{"compound": "Ba₂Sr₂BiSbO", "space_group": "I4mm, no. 107", "method": "r2SCAN+rVV10", "single-crystal elastic constant C11 [GPa]": 82.6, "single-crystal elastic constant C12 [GPa]": 26.8, "single-crystal elastic constant C13 [GPa]": 21.0, "single-crystal elastic constant C33 [GPa]": 66.6, "single-crystal elastic constant C44 [GPa]": 20.3, "single-crystal elastic constant C66 [GPa]": 41.0}
{"compound": "Sc₂SiSe", "space_group": "R-3m, no. 166", "method": "r²SCAN", "single-crystal elastic constant C11 [GPa]": 133, "single-crystal elastic constant C12 [GPa]": 47.0, "single-crystal elastic constant C13 [GPa]": 53.5, "single-crystal elastic constant C33 [GPa]": 142, "single-crystal elastic constant C44 [GPa]": 64.8, "single-crystal elastic constant C14 [GPa]": 16.2}
{"compound": "ZrNb5C6", "space_group": "C2/m", "method": "r²SCAN", "single-crystal elastic constant C11 [GPa]": 563, "single-crystal elastic constant C12 [GPa]": 152, "single-crystal elastic constant C13 [GPa]": 177, "single-crystal elastic constant C22 [GPa]": 563, "single-crystal elastic constant C23 [GPa]": 177, "single-crystal elastic constant C33 [GPa]": 539}
{"compound": "SrPd₃Se₄", "space_group": "Pm-3n, no. 223", "method": "r²SCAN", "single-crystal elastic constant C11 [GPa]": 124, "single-crystal elastic constant C12 [GPa]": 63.9, "single-crystal elastic constant C44 [GPa]": 27.0}
{"compound": "Ti₂TaMo", "space_group": "Immm, no. 71", "method": "r²SCAN", "single-crystal elastic constant C44 [GPa]": 69.3, "single-crystal elastic constant C55 [GPa]": 48.9, "single-crystal elastic constant C66 [GPa]": 67.0}
{"compound": "ErPS₄", "space_group": "I4₁/acd, no. 142", "method": "r²SCAN", "single-crystal elastic constant C11 [GPa]": 68.7, "single-crystal elastic constant C12 [GPa]": 34.8, "single-crystal elastic constant C13 [GPa]": 28.8, "single-crystal elastic constant C33 [GPa]": 105, "single-crystal elastic constant C44 [GPa]": 28.6, "single-crystal elastic constant C66 [GPa]": 28.2}
{"compound": "Ga₄Sb₃As", "space_group": "P-43m, no. 215", "method": "r2SCAN+rVV10", "single-crystal elastic constant C11 [GPa]": 94.3, "single-crystal elastic constant C12 [GPa]": 41.9, "single-crystal elastic constant C44 [GPa]": 46.8}
{"compound": "Ca₂NiGa₃", "space_group": "Cm, no. 8", "method": "r²SCAN", "single-crystal elastic constant C46 [GPa]": 11.5}
{"compound": "YAgGa₂", "space_group": "Pnma, no. 62", "method": "r²SCAN", "single-crystal elastic constant C11 [GPa]": 150, "single-crystal elastic constant C12 [GPa]": 67.4, "single-crystal elastic constant C13 [GPa]": 45.9, "single-crystal elastic constant C22 [GPa]": 150, "single-crystal elastic constant C23 [GPa]": 57.8, "single-crystal elastic constant C33 [GPa]": 168}
{"compound": "C₇H₅NO₅Pb", "space_group": "P2₁/c, no. 14", "method": "r2SCAN+rVV10", "single-crystal elastic constant C11 [GPa]": 98.0, "single-crystal elastic constant C12 [GPa]": 35.3, "single-crystal elastic constant C13 [GPa]": 23.7, "single-crystal elastic constant C22 [GPa]": 46.1, "single-crystal elastic constant C23 [GPa]": 14.0, "single-crystal elastic constant C33 [GPa]": 34.9}
{"compound": "Fe₄Ni₃Pt₄", "space_group": "Immm, no. 71", "method": "r²SCAN", "single-crystal elastic constant C44 [GPa]": 98.6, "single-crystal elastic constant C55 [GPa]": 64.1, "single-crystal elastic constant C66 [GPa]": 123}
{"compound": "Sr₂AgGe₃", "space_group": "Fmmm, no. 69", "method": "r²SCAN", "single-crystal elastic constant C11 [GPa]": 137, "single-crystal elastic constant C12 [GPa]": 18.3, "single-crystal elastic constant C13 [GPa]": 41.1, "single-crystal elastic constant C22 [GPa]": 82.0, "single-crystal elastic constant C23 [GPa]": 17.5, "single-crystal elastic constant C33 [GPa]": 141}
{"compound": "Nb₂B₃", "space_group": "Cmcm, no. 63", "method": "r²SCAN", "single-crystal elastic constant C44 [GPa]": 223, "single-crystal elastic constant C55 [GPa]": 251, "single-crystal elastic constant C66 [GPa]": 240}
{"compound": "body-centered cubic Sn", "method": "r²SCAN", "remark": "elastically unstable", "single-crystal elastic constant C11 [GPa]": 44.5, "single-crystal elastic constant C12 [GPa]": 57.6, "single-crystal elastic constant C44 [GPa]": 17.5}
{"compound": "Fe3GeC", "space_group": "C2/c", "method": "r²SCAN", "single-crystal elastic constant C46 [GPa]": -32.5}
{"compound": "Au₂RuF₈", "space_group": "P-1, no. 2", "method": "r2SCAN+rVV10", "single-crystal elastic constant C11 [GPa]": 74.7, "single-crystal elastic constant C12 [GPa]": 21.5, "single-crystal elastic constant C13 [GPa]": 13.6, "single-crystal elastic constant C22 [GPa]": 55.2, "single-crystal elastic constant C23 [GPa]": 20.0, "single-crystal elastic constant C33 [GPa]": 37.0}
{"compound": "Na₂SnGe₂O₆(OH)₂", "space_group": "P-1, no. 2", "method": "r²SCAN", "single-crystal elastic constant C24 [GPa]": -3.0, "single-crystal elastic constant C25 [GPa]": 1.6, "single-crystal elastic constant C26 [GPa]": 15.3, "single-crystal elastic constant C34 [GPa]": 8.8, "single-crystal elastic constant C35 [GPa]": -2.1, "single-crystal elastic constant C36 [GPa]": -4.4}
{"compound": "BaZn5", "space_group": "Cmcm", "method": "r²SCAN", "single-crystal elastic constant C11 [GPa]": 101, "single-crystal elastic constant C12 [GPa]": 38.1, "single-crystal elastic constant C13 [GPa]": 29.4, "single-crystal elastic constant C22 [GPa]": 94.6, "single-crystal elastic constant C23 [GPa]": 45.3, "single-crystal elastic constant C33 [GPa]": 96.7}
{"compound": "V₆W₅Cr", "space_group": "Immm, no. 71", "method": "r²SCAN", "single-crystal elastic constant C44 [GPa]": 57.7, "single-crystal elastic constant C55 [GPa]": 110, "single-crystal elastic constant C66 [GPa]": 55.8}
{"compound": "BaPdGe₂", "space_group": "Pmmn, no. 59", "method": "r²SCAN", "single-crystal elastic constant C11 [GPa]": 112, "single-crystal elastic constant C12 [GPa]": 67.1, "single-crystal elastic constant C13 [GPa]": 18.2, "single-crystal elastic constant C22 [GPa]": 97.0, "single-crystal elastic constant C23 [GPa]": 35.5, "single-crystal elastic constant C33 [GPa]": 89.8}
{"compound": "CrIrTe₄", "space_group": "C2/m, no. 12", "method": "r2SCAN+rVV10", "single-crystal elastic constant C44 [GPa]": 9.5, "single-crystal elastic constant C55 [GPa]": 14.1, "single-crystal elastic constant C66 [GPa]": 25.2, "single-crystal elastic constant C15 [GPa]": -3.0, "single-crystal elastic constant C25 [GPa]": -5.5, "single-crystal elastic constant C35 [GPa]": -9.1}
{"compound": "Ag₅AuF₄", "space_group": "Cm, no. 8", "method": "r²SCAN", "single-crystal elastic constant C44 [GPa]": 15.0, "single-crystal elastic constant C55 [GPa]": 15.2, "single-crystal elastic constant C66 [GPa]": 1.8, "single-crystal elastic constant C15 [GPa]": 8.3, "single-crystal elastic constant C25 [GPa]": -1.8, "single-crystal elastic constant C35 [GPa]": 10.6}
{"compound": "Pd₂O₃", "space_group": "Cmmm, no. 65", "method": "r²SCAN", "single-crystal elastic constant C11 [GPa]": 269, "single-crystal elastic constant C12 [GPa]": 152, "single-crystal elastic constant C13 [GPa]": 122, "single-crystal elastic constant C22 [GPa]": 344, "single-crystal elastic constant C23 [GPa]": 159, "single-crystal elastic constant C33 [GPa]": 307}
{"compound": "C14H14MnN10", "space_group": "P21/c", "method": "r2SCAN+rVV10", "single-crystal elastic constant C44 [GPa]": 15.7, "single-crystal elastic constant C55 [GPa]": 16.9, "single-crystal elastic constant C66 [GPa]": 10.7, "single-crystal elastic constant C15 [GPa]": 13.4, "single-crystal elastic constant C25 [GPa]": 11.4, "single-crystal elastic constant C35 [GPa]": 11.1}